According to r²SCAN, LaYMo2Si2C (space group Cm) has an electric field gradient Vzz at La of -2.48 ×10²¹ V/m², an EFG asymmetry parameter η at the La site of 0.07, a La NQCC (absolute value) of 12.3 MHz, a highest-frequency La NQR line of 2.64 MHz, an electric field gradient Vzz at Y of 1.77 ×10²¹ V/m² and an EFG asymmetry parameter η at the Y site of 0.46. At the r²SCAN level, rhombohedral GaNV2 (space group R-3m) shows an electric field gradient Vzz at V of -1.40 ×10²¹ V/m², an EFG asymmetry parameter η at the V site of 0.00, a V NQCC (absolute value) of 1.76 MHz, a highest-frequency V NQR line of 0.377 MHz, an electric field gradient Vzz at Ga of -14.9 ×10²¹ V/m² and an EFG asymmetry parameter η at the Ga site of 0.00. According to r²SCAN, La2Ir4InGa3 (space group P-4m2) has an electric field gradient Vzz at La of 2.85 ×10²¹ V/m², an EFG asymmetry parameter η at the La site of 0.21, a La NQCC (absolute value) of 14.2 MHz, a highest-frequency La NQR line of 3.03 MHz, an electric field gradient Vzz at In of -3.21 ×10²¹ V/m² and an EFG asymmetry parameter η at the In site of 0.00. At the r²SCAN+rVV10 level, trigonal Cl6CsLiRe (space group P312) shows an electric field gradient Vzz at Cs of -8.78 ×10²¹ V/m², an EFG asymmetry parameter η at the Cs site of 0.00, a Cs NQCC (absolute value) of 0.728 MHz, a highest-frequency Cs NQR line of 0.156 MHz, an electric field gradient Vzz at Li of 0.013 ×10²¹ V/m² and an EFG asymmetry parameter η at the Li site of 0.04. According to r²SCAN, tetragonal As2GaTi5 (space group I4/mcm) has an electric field gradient Vzz at Ga of 4.59 ×10²¹ V/m², an EFG asymmetry parameter η at the Ga site of 0.00, a Ga NQCC (absolute value) of 19.0 MHz, a highest-frequency Ga NQR line of 9.49 MHz, an electric field gradient Vzz at As of 8.40 ×10²¹ V/m² and an EFG asymmetry parameter η at the As site of 0.91. At the r²SCAN level, SrNi2RhGa4 (space group R-3m) shows an electric field gradient Vzz at Sr of 0.02 ×10²¹ V/m², an electric field gradient Vzz at Ni of -0.81 ×10²¹ V/m², an EFG asymmetry parameter η at the Ni site of 0.00, a Ni NQCC (absolute value) of 3.16 MHz, a highest-frequency Ni NQR line of 1.58 MHz and an electric field gradient Vzz at Rh of -1.33 ×10²¹ V/m². According to r²SCAN+rVV10, SrAs (space group Immm) has an electric field gradient Vzz at Sr of -3.88 ×10²¹ V/m², an EFG asymmetry parameter η at the Sr site of 0.05, a Sr NQCC (absolute value) of 28.6 MHz, a highest-frequency Sr NQR line of 4.76 MHz, an electric field gradient Vzz at As of 31.1 ×10²¹ V/m² and an EFG asymmetry parameter η at the As site of 0.06. At the r²SCAN+rVV10 level, monoclinic BF9Ge3 (space group P2_1/c) shows an electric field gradient Vzz at B of -0.34 ×10²¹ V/m², an EFG asymmetry parameter η at the B site of 0.91, a B NQCC (absolute value) of 0.337 MHz and a highest-frequency B NQR line of 0.190 MHz.